Calculated properties

r²SCAN gives Ba2AgAu3In4 (space group P-4m2) a mean Bader charge (Ba) of 1.32 e, a mean Bader charge (Ag) of -0.49 e, a mean Bader charge (Au) of -1.12 e and a mean Bader charge (In) of 0.30 e.
r²SCAN+U predicts that Sr$_4$Mn$_3$O$_8$Cl$_2$ (space group I4/mmm, No. 139) has a mean Bader charge (Sr) of 1.61 e, a mean Bader charge (Mn) of 1.86 e, a mean Bader charge (O) of -1.30 e and a mean Bader charge (Cl) of -0.82 e.
r²SCAN+rVV10 gives K$_2$SrThSe$_4$ (potassium strontium thorium selenide) (space group P2/m, No. 10) a mean Bader charge (K) of 0.80 e, a mean Bader charge (Sr) of 1.50 e, a mean Bader charge (Th) of 2.26 e and a mean Bader charge (Se) of -1.34 e.
r²SCAN+rVV10 gives Ti$_3$VS$_8$ (titanium vanadium sulfide) (space group R$\bar{3}$m, No. 166) a mean Bader charge (Ti) of 1.84 e, a mean Bader charge (V) of 1.62 e and a mean Bader charge (S) of -0.89 e.
r²SCAN+rVV10 predicts that PtSc6I10 (space group P-1) has a mean Bader charge (Pt) of -3.01 e, a mean Bader charge (Sc) of 1.65 e and a mean Bader charge (I) of -0.69 e.
r²SCAN gives FePd6In (space group P4/mmm) a mean Bader charge (Fe) of 0.86 e, a mean Bader charge (Pd) of -0.28 e and a mean Bader charge (In) of 0.83 e.
r²SCAN predicts that intermetallic RuRh$_3$ (space group Pm$\bar{3}$m, No. 221) has a mean Bader charge (Ru) of 0.20 e and a mean Bader charge (Rh) of -0.07 e.
r²SCAN predicts that intermetallic SrIrIn$_6$ (space group Pmma, No. 51) has a mean Bader charge (Sr) of 1.35 e, a mean Bader charge (Ir) of -1.38 e and a mean Bader charge (In) of 0.00 e.
r²SCAN predicts that ZrTiSnO6 (space group P42nm) has a mean Bader charge (Zr) of 2.72 e, a mean Bader charge (Ti) of 2.40 e, a mean Bader charge (Sn) of 2.61 e and a mean Bader charge (O) of -1.29 e.
r²SCAN+rVV10 predicts that K$_2$MgHf$_2$Se$_6$ (potassium magnesium hafnium selenide) (space group C2/m, No. 12) has a mean Bader charge (K) of 0.81 e, a mean Bader charge (Mg) of 1.69 e, a mean Bader charge (Hf) of 2.14 e and a mean Bader charge (Se) of -1.27 e.
r²SCAN predicts that Na$_4$MnN$_3$ (sodium manganese nitride) (space group C2/c, No. 15) has a mean Bader charge (Na) of 0.84 e, a mean Bader charge (Mn) of 1.07 e and a mean Bader charge (N) of -1.47 e.
r²SCAN predicts that intermetallic Pd$_4$PtAu$_7$ (space group P$\bar{3}$m1, No. 164) has a mean Bader charge (Pd) of 0.04 e, a mean Bader charge (Pt) of -0.07 e and a mean Bader charge (Au) of -0.02 e.
r²SCAN+rVV10 predicts that AgTe$_2$Se$_4$ (space group P$\bar{1}$, No. 2) has a mean Bader charge (Ag) of 0.37 e, a mean Bader charge (Te) of 0.72 e and a mean Bader charge (Se) of -0.45 e.
r²SCAN gives La2MnAlS6 (space group #14) a mean Bader charge (La) of 1.96 e, a mean Bader charge (Mn) of 1.34 e, a mean Bader charge (Al) of 2.34 e and a mean Bader charge (S) of -1.26 e.
r²SCAN+rVV10 gives RbRaAsS$_4$ (space group P2$_1$/m, No. 11) a mean Bader charge (Rb) of 0.85 e, a mean Bader charge (Ra) of 1.55 e, a mean Bader charge (As) of 1.18 e and a mean Bader charge (S) of -0.89 e.
r²SCAN predicts that HfZnGe (space group I4/mmm) has a mean Bader charge (Hf) of 1.47 e, a mean Bader charge (Zn) of -0.09 e and a mean Bader charge (Ge) of -1.39 e.
r²SCAN+rVV10 gives Fr$_2$U$_3$S$_6$ (francium uranium sulfide) (space group C2/m, No. 12) a mean Bader charge (Fr) of 0.82 e, a mean Bader charge (U) of 1.99 e and a mean Bader charge (S) of -1.27 e.
r²SCAN gives Rb2LiLa(BO3)2 (space group P21/c) a mean Bader charge (Rb) of 0.87 e, a mean Bader charge (Li) of 0.89 e, a mean Bader charge (La) of 2.19 e, a mean Bader charge (B) of 2.38 e and a mean Bader charge (O) of -1.60 e.
r²SCAN predicts that CaCuSb (calcium copper antimonide) (space group P6$_3$/mmc, No. 194) has a mean Bader charge (Ca) of 1.43 e, a mean Bader charge (Cu) of -0.27 e and a mean Bader charge (Sb) of -1.16 e.
r²SCAN gives BaZn$_2$P$_2$ (barium zinc phosphide) (space group I4/mmm, No. 139) a mean Bader charge (Ba) of 1.40 e, a mean Bader charge (Zn) of 0.61 e and a mean Bader charge (P) of -1.31 e.
r²SCAN predicts that ZnSnP$_{14}$ (zinc tin phosphide) (space group Pnma, No. 62) has a mean Bader charge (Zn) of 0.69 e, a mean Bader charge (Sn) of 0.83 e and a mean Bader charge (P) of -0.11 e.
r²SCAN+U gives Na$_2$CoCl$_4$ (sodium cobalt chloride) (space group Pnma, No. 62) a mean Bader charge (Na) of 0.89 e, a mean Bader charge (Co) of 1.23 e and a mean Bader charge (Cl) of -0.75 e.
r²SCAN+rVV10 predicts that PbIn$_2$I$_6$ (lead indium iodide) (space group R3, No. 146) has a mean Bader charge (Pb) of 1.03 e, a mean Bader charge (In) of 0.94 e and a mean Bader charge (I) of -0.48 e.
r²SCAN predicts that intermetallic Ca$_3$Ag$_4$Sn$_2$ (space group C2/m, No. 12) has a mean Bader charge (Ca) of 1.40 e, a mean Bader charge (Ag) of -0.73 e and a mean Bader charge (Sn) of -0.65 e.
r²SCAN+rVV10 gives La6ZnN2 (space group I4/mmm) a mean Bader charge (La) of 0.85 e, a mean Bader charge (Zn) of -1.54 e and a mean Bader charge (N) of -1.79 e.
r²SCAN gives intermetallic NbPdBi (space group I4/mmm, No. 139) a mean Bader charge (Nb) of 0.80 e, a mean Bader charge (Pd) of -0.77 e and a mean Bader charge (Bi) of -0.03 e.
r²SCAN predicts that Ti2VW (space group F-43m) has a mean Bader charge (Ti) of 0.95 e, a mean Bader charge (V) of 0.31 e and a mean Bader charge (W) of -2.21 e.
r²SCAN+rVV10 gives C12H38CuN16O12 (space group P-1) a mean Bader charge (Cu) of 1.09 e, a mean Bader charge (C) of 0.98 e, a mean Bader charge (O) of -0.93 e, a mean Bader charge (N) of -1.01 e and a mean Bader charge (H) of 0.38 e.
r²SCAN+U gives K$_3$FeOs$_2$O$_9$ (potassium iron osmium oxide) (space group P$\bar{3}$m1, No. 164) a mean Bader charge (K) of 0.84 e, a mean Bader charge (Fe) of 1.93 e, a mean Bader charge (Os) of 2.56 e and a mean Bader charge (O) of -1.07 e.
r²SCAN+rVV10 predicts that K$_3$In$_3$SnS$_8$ (potassium indium tin sulfide) (space group R$\bar{3}$m, No. 166) has a mean Bader charge (K) of 0.81 e, a mean Bader charge (In) of 1.46 e, a mean Bader charge (Sn) of 1.69 e and a mean Bader charge (S) of -1.06 e.
r²SCAN gives intermetallic Ag$_8$Ga$_2$Sn (space group Imm2, No. 44) a mean Bader charge (Ag) of -0.10 e, a mean Bader charge (Ga) of 0.28 e and a mean Bader charge (Sn) of 0.26 e.
r²SCAN gives intermetallic Zr$_3$Nb$_2$Ga$_3$ (space group P6$_3$/mcm, No. 193) a mean Bader charge (Zr) of 1.15 e, a mean Bader charge (Nb) of 0.49 e and a mean Bader charge (Ga) of -1.48 e.